First-principles data

HSE run on AlAuV in P63/mmc (remark: not the ground state) finished: theoretical band gap = 0.00 eV
MACE-MPA-0 (machine-learned potential) run on ZnYGaSn in Pmmm finished: lowest optical phonon at the zone centre (negative if imaginary) = 71.63 cm⁻¹
HSE run on CaLaAl2Si2 in C2/m finished: density of states within about 0.4 eV of the Fermi level = 0.351 states/eV per atom
GGA-PBEsol run on Pb3STe4Zn2 in Cm finished: energy of formation = -0.26 eV/atom
r2SCAN+rVV10 run on GaNO2Zn2 in Cmc21 finished: theoretical band gap = 1.56 eV
GGA-PBEsol run on CdCo3Ge2 in P6/mmm finished: bulk modulus = 159 GPa
GGA-PBEsol run on Mg2Pd2Sc in C2/m, +1.6% strain along [001], no Poisson relaxation finished: density of states within about 0.2 eV of the Fermi level = 0.526 states/eV per atom, energy relative to the unstrained cell = 1.939 meV/atom, uniaxial stress, positive in tension = 1.895 GPa
DFT-LDA run on Ag2CaSrCl6 in R3 finished: energy of formation = -1.77 eV/atom
r²SCAN run on HfNiZr2 in P4/mmm finished: density of states within about 0.2 eV of the Fermi level = 0.925 states/eV per atom, mean Fermi velocity = 3.036 10⁵ m/s
r2SCAN+D3(BJ) run on KLaO2 in R-3m finished: mean electron mass = 0.81 m_e
GGA-PBEsol run on BaAg2SiSe4 in I222 finished: energy of formation = -0.77 eV/atom
HSE run on CuRhTi in C2/c (remark: without LO-TO splitting) finished: top optical phonon = 282 cm-1
LDA (VWN) run on CdH6IrLi in F-43m finished: hole mass (harmonic mean over directions) = 0.640 m_e
GGA-PBEsol run on CdHfTa in P4/nmm (remark: without LO-TO splitting) finished: top optical phonon = 173 cm-1
LAK run on CsSiO6I in P312 finished: theoretical band gap = 3.76 eV
GGA-PBEsol run on Co8N in Fm-3m, +1.5% shear, axes [001] and [110] finished: density of states within about 0.2 eV of the Fermi level = 1.116 states/eV per atom, spin polarisation near the Fermi level = -54.11 %, largest spin moment on one atom = 1.915 μB, energy relative to the unstrained cell = 0.910 meV/atom, shear stress = 1.976 GPa